First-principles data

Compound	Symmetry	System	Method	Remark	Result
Rb4Pd3Ni3S8	C2, no. 5	-	r²SCAN	-	shortest distance from Pd to its first shell of neighbours 2.342 Å; longest distance from Pd to its first shell of neighbours 2.366 Å
Pd3As2Se2	C2/m, no. 12	-	GGA-PBEsol	-	shortest distance from Pd to its first shell of neighbours 2.466 Å; longest distance from Pd to its first shell of neighbours 3.133 Å
PdAg3Cu2Sn2	Pm, no. 6	-	GGA-PBEsol	-	shortest distance from Pd to its first shell of neighbours 2.702 Å; longest distance from Pd to its first shell of neighbours 3.027 Å
Cu4PdNiSn2	Pmm2, no. 25	biaxially strained by -3% in the (001) plane	GGA-PBEsol	doubtful	shortest distance from Pd to its first shell of neighbours 2.624 Å